DFT results

Mg3Pd2Bi (P4/mmm); PBEsol with the coupling to phonons; Sommerfeld coefficient γ 8.57 mJ/(mol K²)
Cs2PdSe2 (Ibam); r2SCAN+rVV10; density 5.06 g/cm³; energy above competing phases 219 meV/atom; cohesive energy 3.14 eV/atom; states at Fermi level 0.45 per eV per atom
BaAl2Se4 (Cccm), gap: G0W0, wavelength: 230, thickness: 500; r2SCAN with independent particles and G0W0's gap, at long wavelengths; long-wave refractive index by independent particles 2.11; long-wave birefringence by independent particles 0.063
CaYS2 (R-3m); r2SCAN+rVV10; formation energy -2.38 eV/atom